Computed values

crystal, space group, case, theory, remark, result
MnHgF₂, "C2/m, no. 12", biaxially strained by +2% in the (001) plane, r²SCAN, -, net magnetic moment μ 0.00 μB/atom
MoNi₇, "Fm-3m, no. 225", -, PBEsol, -, electronic density of states near the Fermi level (within about 0.2 eV) 1.327 states/eV per atom; spin polarisation near the Fermi level -21.68 %; G_VRH 99.77 GPa; polycrystalline Young's modulus (Hill) 262.7 GPa; elastic stiffness coefficient c11 319.0 GPa; elastic stiffness coefficient c12 198.9 GPa
WMoAs2Br2, P3m1, -, r2SCAN+rVV10, -, ΔEf -0.22 eV/atom
TiFe₂Al, "P4/mmm, no. 123", -, MACE-MPA-0 (machine-learned potential), -, volume per atom 12.3 Å^3/atom
Ca₄Cu₃Zn, "Pmm2, no. 25", -, SevenNet-0 (machine-learned potential), -, ΔEf -0.17 eV/atom
Ni4SnSb, P4mm, -, HSE06, -, volume per atom 14.2 Å^3/atom
ZrTi₂V₆, "C2/m, no. 12", constrained to the ZrTi₂Nb₆ lattice, SOGGA11, doubtful: it relaxed to a cell whose proportions differ from the given one's by over 8%, electronic density of states near the Fermi level (within about 0.2 eV) 1.917 states/eV per atom
Pt2CuAl, P2/m, +2% uniaxial strain along [001], r²SCAN, -, unit-cell edge length a 4.408 Å; b lattice parameter 2.836 Å; c lattice constant 4.924 Å; crystal density 14.00 g/cm^3; average nearest-neighbor distance 2.613 Å; shortest Pt–neighbor distance in the first coordination shell 2.613 Å